Simulation summary

formula, space group, method, mean on-site interatomic force constant (IFC) for Co [N/m], mean on-site interatomic force constant (IFC) for In [N/m], mean on-site interatomic force constant (IFC) for Sn [N/m], mean on-site interatomic force constant (IFC) for O [N/m]
Co2InSnO6 (cobalt indium tin oxide), "R3, #146", r2SCAN+U, 304, 261, 413, 220